PBEsol on HSE06 geometries predicts that a Co dopant on a Ti site in anatase TiO₂ [I4₁/amd, No. 141] (charge +1, spin 1, about Cs symmetry, nucleus: Ti with 6 O at 1.94 to 2.00 Å, 3.01 Å from the atom with the most spin) (remark: not checked against measurements; a lower, rearranged state exists; another electronic state than HSE06's) has a quadrupole coupling eQVzz/h of ⁴⁷Ti of 8.52 MHz. r2SCAN on HSE06 geometries predicts that a Cl–Ti defect pair (Cl_C–Ti_Si) in 4H-SiC (4H polytype, charge -1, spin 1, on the quasi-cubic site of C and the quasi-cubic site of Si, about Cs symmetry, nucleus: Ti with 4 C at 2.05 to 2.47 Å and 1 Cl at 2.37 Å, part of the defect and with the most spin) (remark: not checked against measurements) has a quadrupole coupling eQVzz/h of ⁴⁷Ti of 35.5 MHz. hybrid DFT (HSE06) gives an Al–Ti defect pair (Al_Hf–Ti_Hf) in monoclinic HfO₂ [P2₁/c, No. 14] (charge 0, spin 1/2, about C1 symmetry, nucleus: Ti with 7 O at 1.89 to 2.31 Å, part of the defect, 2.24 Å from the atom with the most spin) (remark: not checked against measurements; a lower, rearranged state exists) a quadrupole coupling eQVzz/h of ⁴⁷Ti of 42.3 MHz and a field-gradient asymmetry η of 0.65. r2SCAN on HSE06 geometries predicts that Os on Ti's site in tetragonal SrTiO3 [I4/mcm] (charge -1, spin 1/2, about C4h symmetry, nucleus: Ti with 6 O at 1.90 to 1.99 Å, 3.89 Å from the atom with the most spin, mean of 4 alike) (remark: not checked against measurements; some of the distortion may be the host's own) has a quadrupole coupling eQVzz/h of ⁴⁷Ti of 4.39 MHz. hybrid DFT (HSE06) predicts that Ti on Mg's site next to interstitial H in MgO [Fm-3m] (charge -1, spin 1, about C3v symmetry, nucleus: Ti with 1 H at 1.69 Å and 6 O at 2.23 to 2.25 Å, part of the defect and with the most spin) (remark: not checked against measurements) has a quadrupole coupling eQVzz/h of ⁴⁷Ti of -7.01 MHz and a field-gradient asymmetry η of 0.00. r2SCAN on HSE06 geometries gives a Ge–Ti defect pair (Ge_Al–Ti_Al) in AlN (charge +1, spin 1/2, about Cs symmetry, nucleus: Ti with 4 N at 1.95 to 2.11 Å, part of the defect and with the most spin) (remark: not checked against measurements) a quadrupole coupling eQVzz/h of ⁴⁷Ti of -32.1 MHz. DD-PBE0 on HSE06 geometries gives C on O's site next to Ti on Hf's site in HfZrO4 [Pc] (polar orthorhombic phase, Hf and Zr in alternate (001) planes, charge +1, spin 1/2, on the O site with 2 Hf and 1 Zr at a mean 2.11 Å, about C1 symmetry, nucleus: Ti with 6 O at 1.96 to 2.33 Å and 1 C at 2.02 Å, part of the defect, 2.02 Å from the atom with the most spin) (remark: not checked against measurements; this charge is never the stable one) a quadrupole coupling eQVzz/h of ⁴⁷Ti of -54.5 MHz. DD-PBE0 on HSE06 geometries predicts that a Ti–H defect pair (Ti_Hf–Hᵢ) in hafnon (HfSiO₄) (charge 0, spin 1/2, about C1 symmetry, nucleus: Ti with 8 O at 2.03 to 2.33 Å, part of the defect and with the most spin) (remark: not checked against measurements) has a quadrupole coupling eQVzz/h of ⁴⁷Ti of 71.5 MHz. hybrid DFT (HSE06) gives a C–Ti defect pair (C_Si–Ti_Si) in beta-Si₃N₄ [P6₃/m, No. 176] (charge +1, spin 1/2, about C1 symmetry, nucleus: Ti with 4 N at 1.85 to 1.97 Å, part of the defect, 3.33 Å from the atom with the most spin) (remark: not checked against measurements) a quadrupole coupling eQVzz/h of ⁴⁷Ti of 40.7 MHz and a field-gradient asymmetry η of 0.52. r2SCAN on HSE06 geometries predicts that a Mg–Ti defect pair (Mg_Zr–Ti_Zr) in monoclinic ZrO₂ (charge -1, spin 1/2, about C1 symmetry, nucleus: Ti with 7 O at 1.78 to 2.51 Å, part of the defect, 4.22 Å from the atom with the most spin) (remark: not checked against measurements; this charge is never the stable one) has a quadrupole coupling eQVzz/h of ⁴⁷Ti of 21.0 MHz. r2SCAN on HSE06 geometries predicts that a Ti–Zn defect pair (Ti_Ga–Zn_Ga) in beta-Ga₂O₃ (charge +1, spin 1/2, on the Ga site with 4 O at a mean 1.84 Å and the Ga site with 6 O at a mean 2.00 Å, about C1 symmetry, nucleus: Ti with 6 O at 1.81 to 2.14 Å, part of the defect, 4.65 Å from the atom with the most spin) (remark: not checked against measurements) has a quadrupole coupling eQVzz/h of ⁴⁷Ti of 28.6 MHz.